{"formula": "H2SO4-assisted hydrolysis of the Si–O bond in Si(CH3)(OH)2-OSiH3 (a low-k organosilicate cluster model) in aqueous solution", "case": "1 M pre-complexed etchant, +3 explicit H2O, associative route, alternative to the lowest route found", "xc": "ωB97M-V/C-PCM//B3LYP-D4", "remark": "this method missed its lab check", "ΔG‡(25 °C, largest rise from reactants or any earlier minimum) [kJ mol⁻¹]": 75.5}
{"formula": "the aqueous cleavage of the Sc-O bond of Sc(OH)F(H2O)-OSc(OH)2(H2O) (a cluster model of Sc2O3) by H3PO4", "case": "3 further explicit waters, etchant at 1 mol/L, a path on which the metal first binds the new group", "xc": "ωB97M-V/SMD//B3LYP-D4", "remark": "this method missed its lab check; rough, as its top isn't a saddle; the metal has fewer neighbors than in many solids, so may react far more easily than its film; the metal may hold too few waters; ωB97M-V's barriers on metals are below measured ones; forms with a further bridge, which can be much lower, were left out", "ΔG‡(25 °C, largest rise from reactants or any earlier minimum) [kJ mol⁻¹]": 34.9, "per-bond log10 TST rate (rate in s⁻¹) for 1 M etchant at T = 25 °C": 6.7}
{"formula": "the aqueous cleavage of the Si-N bond of Si(OH)3-NHSiH3 (a cluster model of silicon nitride) by water (helped by F⁻)", "case": "3 further explicit waters, etchant at 1 mol/L, direct path with no adduct", "xc": "ωB97M-V/C-PCM//B3LYP-D4", "remark": "this method missed its lab check; ωB97M-V's Si-N barriers are far below those from measured etch rates", "ΔG‡(25 °C, largest rise from reactants or any earlier minimum) [kJ mol⁻¹]": 76.5, "per-bond log10 TST rate (rate in s⁻¹) for 1 M etchant at T = 25 °C": -0.6}
{"formula": "aqueous oxidation of the Si-Si bond of Si(SiH3)(PH2)(OH)-SiH3 (a cluster model of silicon with phosphorus) by HO2⁻", "case": "microsolvated by 3 additional H2O, c(etchant) = 1 mol/L, oxidation in multiple steps", "xc": "DLPNO-CCSD(T)/CBS//B3LYP-D4 plus ωB97M-V/SMD solvation", "remark": "this method missed its lab check", "ΔG‡(25 °C, largest rise from reactants or any earlier minimum) [kJ mol⁻¹]": 39.6, "per-bond log10 TST rate (rate in s⁻¹) for 1 M etchant at T = 25 °C": 5.8}
{"formula": "Ge–O bond cleavage in GeH(GeH3)2–OH (germanium cluster model) by HCl in aqueous solution", "case": "reactants plus 3 explicit H2O, preformed etchant complex conc. 1 M, associative mechanism", "xc": "ωB97M-V/SMD//B3LYP-D4", "remark": "this method missed its lab check", "ΔG‡(25 °C, largest rise from reactants or any earlier minimum) [kJ mol⁻¹]": 19.6, "log10 of the Eyring rate constant per bond (s⁻¹) at 25 °C and 1 M preassociated etchant": 9.4}
{"formula": "H2O2-induced Si–C bond oxidation in aqueous medium for a cluster mimicking low-k SiOC:H (SiF3-CH3)", "case": "microsolvated by 3 additional H2O, c(etchant) = 1 mol/L, oxidation in multiple steps", "xc": "PBE0-D3(BJ)/SMD//B3LYP-D4", "remark": "this method missed its lab check", "ΔG‡(25 °C, largest rise from reactants or any earlier minimum) [kJ mol⁻¹]": 122.5, "per-bond log10 TST rate (rate in s⁻¹) for 1 M etchant at T = 25 °C": -8.7}
{"formula": "the aqueous cleavage of the Si-O bond of SiF3-OSi(OH)3 (a cluster model of SiO2) by HF with HCl", "case": "3 further explicit waters, etchant at 1 mol/L, its parts already together, associative path", "xc": "ωB97M-V/C-PCM//B3LYP-D4", "remark": "this method missed its lab check", "ΔG‡(25 °C, largest rise from reactants or any earlier minimum) [kJ mol⁻¹]": 41.5, "log10 of the Eyring rate constant per bond (s⁻¹) at 25 °C and 1 M preassociated etchant": 5.5}
{"formula": "Ge-Ge cleavage by HF2⁻(aq) in SiGe modeled as the GeH(SiH3)2-GeH3 cluster", "case": "1 M etchant, +3 explicit H2O, direct reaction, no adduct formed", "xc": "r2SCAN-D4/SMD//B3LYP-D4", "remark": "this method missed its lab check; ωB97M-V's barriers for Ge and SiGe are far above those from measured etch rates", "ΔG‡(25 °C, largest rise from reactants or any earlier minimum) [kJ mol⁻¹]": 169.2, "per-bond log10 TST rate (rate in s⁻¹) for 1 M etchant at T = 25 °C": -16.8}
{"formula": "HF-mediated Si–O bond scission in the SiO2 model cluster SiF3-OSiF3 in water", "case": "3 additional explicit waters, etchant concentration 1 mol/L, associative mechanism, alternative to the lowest-energy path located", "xc": "PBE0-D3(BJ)/SMD//B3LYP-D4", "remark": "this method missed its lab check; rough, as a constrained structure stands in for a saddle", "ΔG‡(25 °C, largest rise from reactants or any earlier minimum) [kJ mol⁻¹]": 33.8}
{"formula": "Y silicate Y-O bond cleavage by HF (Y(OH)2(H2O)-OSi(OH)3 cluster, water as solvent)", "case": "3 additional explicit water molecules, 1 M etchant, pathway in which the metal first binds the incoming group", "xc": "r2SCAN-D4/SMD//B3LYP-D4", "remark": "this method missed its lab check; the metal has fewer neighbors than in many solids, so may react far more easily than its film; the metal may hold too few waters; ωB97M-V's barriers on metals are below measured ones; forms with a further bridge, which can be much lower, were left out", "ΔG‡(25 °C, largest rise from reactants or any earlier minimum) [kJ mol⁻¹]": 38.1, "per-bond log10 TST rate (rate in s⁻¹) for 1 M etchant at T = 25 °C": 6.1}
{"formula": "cleavage of the Si–H bond in the Si(OSiH3)2(SiH3)–H cluster model of native silicon oxide by HF2⁻ in aqueous solution", "case": "with 3 extra explicit water molecules and 1 M etchant, via an associative route", "xc": "r2SCAN-D4/SMD//B3LYP-D4", "remark": "this method missed its lab check; a lower path may exist", "ΔG‡(25 °C, largest rise from reactants or any earlier minimum) [kJ mol⁻¹]": 100.3, "per-bond log10 TST rate (rate in s⁻¹) for 1 M etchant at T = 25 °C": -4.8}
{"formula": "H2F3⁻-induced splitting of Si(OSiH3)(OH)2-OSiH3 (SiO2 model cluster) at its Si–O bond under aqueous conditions", "case": "with 3 extra explicit water molecules and 1 M etchant, via an associative route", "xc": "ωB97M-V/C-PCM//B3LYP-D4", "remark": "this method missed its lab check", "ΔG‡(25 °C, largest rise from reactants or any earlier minimum) [kJ mol⁻¹]": 57.5, "per-bond log10 TST rate (rate in s⁻¹) for 1 M etchant at T = 25 °C": 2.7}